DFT results

* reaction dmpd* → CH3C(CH)CHC(CH2)CH3* + H* on Ru(10-15), dmpd: 2,4-dimethylpentadienyl: rev-vdW-DF2 (remark: this method missed its lab check) activation barrier from the adsorbed reactant 0.79 eV
* surface reaction SiH2Br_ads → SiHBr_ads + H_ads on single-crystal Mo(321): r2SCAN+rVV10//rev-vdW-DF2 (remark: the same calculation in rev-vdW-DF2 missed its lab check; the saddle has no imaginary mode on a rigid slab) activation barrier from the adsorbed reactant 0.00 eV
* elementary step BH2N(C(CH3)(NCH3))(CH3)* → BH2* + Me-amd* on the (111) surface of rhodium, Me-amd: N,N'-dimethylacetamidinate: optB88-vdW//rev-vdW-DF2 (remark: the same calculation in rev-vdW-DF2 missed its lab check) activation barrier from the adsorbed reactant 0.74 eV, energy of the transition state relative to the gas-phase reactant -1.95 eV